Computed values

[PET-OMat-S (machine-learned potential)] HgMg5Se5Te (space group P3m1, no. 156): bulk modulus B = 42 GPa
[SevenNet-l3i5 (machine-learned potential)] cassiterite (stannic oxide), under uniaxial strain of -0.75% in the [100] direction: elastic strain energy = 0.242 meV atom⁻¹, uniaxial stress (+ tensile, − compressive) = -0.817 GPa
[MACE-MPA-0 (machine-learned potential)] NbO6SnSr2 (space group P4/mmm, no. 123): volume per atom = 13.9 A^3/atom
[r²SCAN+rVV10] BaMnSb2 (space group I4/mmm, no. 139), at 1.5 gigapascals: total magnetic moment per atom = 0.00 μB/atom